## diamond-structured C(111) covered by Rh(001)
r2SCAN+rVV10 results
equilibrium interfacial distance d0: 1.96 Å

## Pm-3m TlBr(110) on P42/mnm SnO2(110)
r2SCAN+rVV10 results
interfacial work of separation: 0.83 J/m2
closest atomic contact across the interface: 2.37 Å
interfacial dipole energy: -1.58 eV

## LaRu2(100) grown on NiSb(10-10)
r2SCAN+rVV10 results
interfacial work of separation: 2.51 J/m2
closest atomic contact across the interface: 2.55 Å
junction contact potential: -1.01 eV

## AlGaAs2(001)/PtIn2 interface
DFT (r2SCAN) results
interfacial energy per unit area (γ_int): 0.90 J/m2

## Ag(001) on N-ended Ti3AlN(001) (antiperovskite structure)
r2SCAN+rVV10 results
interfacial work of separation: 1.73 J/m2
work of adhesion (capped at twice the metal surface energy): 1.73 J/m2
equilibrium wetting angle θeq: 70 deg
equilibrium interfacial distance d0: 2.33 Å

## BeO(11−20) covered by Bi(0001)
r2SCAN+rVV10 with HSE06 band edges results
n-type Schottky barrier height: 4.95 eV

## P4/mmm PdHg(110) on P21 Te2O5(001)
r2SCAN+rVV10 results
closest atomic contact across the interface: 2.28 Å
interfacial dipole energy: -0.65 eV

## amorphous B0.6La0.4O0.91N0.39 on monolayer WSe2
DFT (r2SCAN) results
remark: a learned potential made the glass; this method failed its lab check
ρ (insulator): 4.516 g/cc
insulator's high-frequency relative permittivity ε∞: 3.806

## CaZrO3(010) grown on Fe(100)
r2SCAN+rVV10 results
remark: it rests on a soft mode; this method missed its lab check
film's through-thickness static dielectric constant κ: 47.1

## P6/mmm YSi2(11-20) on P-3m1 Mg3Sb2(10-11)
r2SCAN+rVV10 with HSE06 band edges results
remark: this method failed a lab check: a barrier's change between two metals on one substrate
n-type Schottky barrier height: 0.37 eV
p-type Schottky barrier height: 0.14 eV

## film of In(001) on Ag2ZnSiS4(010)
r2SCAN+rVV10 with HSE06 band edges results
remark: this method failed a lab check: a barrier's change between two metals on one substrate
n-type Schottky barrier height: 1.25 eV
p-type Schottky barrier height: 1.73 eV

## TaN-terminated tungsten carbide-structured TaN(10−11) covered by Na(110)
r2SCAN+rVV10 results
interfacial work of separation: 1.12 J/m2
work of adhesion (capped at twice the metal surface energy): 0.53 J/m2
equilibrium wetting angle θeq: 0 deg
equilibrium interfacial distance d0: 2.20 Å

## ScAlN2(100) [wurtzite (11-20)] grown on InSb(110)
r2SCAN+rVV10 results
interfacial work of separation: 0.81 J/m2
closest atomic contact across the interface: 2.11 Å
interfacial dipole energy: -2.28 eV

## Hf on HfO2
DFT (r2SCAN) results
remark: a learned potential made the glass; this method failed a lab check: effective work function on HfO₂
gate electrode EWF: 3.453 eV

## KBr(100) grown on SrGd2O4(001)
r2SCAN+rVV10 results
interfacial work of separation: 0.43 J/m2
closest atomic contact across the interface: 2.71 Å
interfacial dipole energy: -0.53 eV

## In-for-Ga substitution at the Pt/GaN interface, Pt(311) on GaN(10-10), 2.02×10¹⁴/cm²
DFT (r2SCAN) results
remark: an idealized interface; this method failed its lab check on Si and Ge
n-type SBH: 1.55 eV
SBH for holes: 0.81 eV